DFT results

With DFT (PBEsol), we obtain for CaBiO2I(100) (I4mm) (9.9 Å thick film) an E_vac − E_CBM of 3.65 eV. Calculations on AuAsTe(010) (Cm) (6.0 Å thick film) with DFT (PBEsol) yield an E_vac − E_CBM of 4.86 eV. With hybrid DFT (HSE06), we obtain for Pb2HgS2I2(010) (C2/m) (8.9 Å thick film) an E_vac − E_CBM of 3.17 eV. With r²SCAN+rVV10, we obtain for a sheet of Pt3TeSe5 (R3) (2 layers) (remark: doubtful) an E_vac − E_CBM of 4.87 eV. Calculations on the (100) surface of Cd5S2Te3 (Imm2) (4.4 Å film) with DFT (PBEsol) yield an E_vac − E_CBM of 3.55 eV. With DFT (PBEsol), we obtain for a (100) film of TaAsO5 (about 10 Å thick (on the ordered crystal's own axes), with Se for the outermost O) an E_vac − E_CBM of 4.70 eV. Calculations on a sheet of InGeTe3 with PBEsol+D3(BJ) yield an E_vac − E_CBM of 4.26 eV. Calculations on Cs2KCrBr6(110) (Fm-3m) (15.7 Å thick film) with DFT (PBEsol) yield an E_vac − E_CBM of 4.10 eV. Calculations on AgInGeO4(100) (I-4) (13.5 Å thick film) with DFT (LDA) yield an E_vac − E_CBM of 6.49 eV. With DFT (PBEsol), we obtain for RbICl(100) (P-1) (13.7 Å thick film) an E_vac − E_CBM of 3.36 eV. With rev-vdW-DF2, we obtain for an isolated sheet of W2S3Te (P2/m) (thickness 1 layer) (remark: doubtful) an E_vac − E_CBM of 3.32 eV. Calculations on an isolated sheet of Sn3Te2S4 with DFT (PBEsol) yield an E_vac − E_CBM of 5.17 eV. Calculations on a sheet of HfZrS2Se2 (C2/m) (3 layers) with HSE03 yield an E_vac − E_CBM of 5.12 eV. With TASK, we obtain for Na2HgSe2(110) (I4/mmm) (9.0 Å thick film) an E_vac − E_CBM of 2.54 eV. Calculations on a (110)-oriented film of InMnI3 (roughly 8 angstroms thick, using the ordered phase's crystallographic axes, outermost iodine atoms replaced by bromine) with HSE12 yield an E_vac − E_CBM of 3.15 eV. Calculations on Ag3MnF7(010) (Cm) (10.6 Å thick film) with DFT (r2SCAN) yield an E_vac − E_CBM of 5.04 eV. Calculations on Ba2CrO3F(100) (P4/nmm) (7.9 Å thick film) with DFT (PBEsol) yield an E_vac − E_CBM of 1.51 eV. With DFT (LDA), we obtain for Ba4SbTe2Br(100) (I4/mmm) (3.4 Å thick film) an E_vac − E_CBM of 2.54 eV. With r²SCAN+D3(BJ), we obtain for the (001) surface of Cu3Nb2O8 (P-1) (5.8 Å film) (remark: not the ground state) an E_vac − E_CBM of 6.11 eV. With HISS+SOC, we obtain for Fr2VOF5(100) (I4mm) (6.3 Å thick film) an E_vac − E_CBM of 3.59 eV. With r²SCAN+rVV10, we obtain for a sheet of At2Br (C2) (4 layers) an E_vac − E_CBM of 5.12 eV. Experiment gives AgCl (Fm-3m) an electron affinity of 3 eV. Calculations on AgCl(11-20) (R3m) (6.3 Å thick film) with rev-vdW-DF2 yield an E_vac − E_CBM of 4.74 eV. Calculations on the (010) surface of Ba2Se3 (P-1) (14.7 Å film) with r²SCAN+SOC yield an E_vac − E_CBM of 1.80 eV. With r²SCAN+D3(BJ), we obtain for MgZn3S4(010) (Cm) (9.6 Å thick film) an E_vac − E_CBM of 3.20 eV.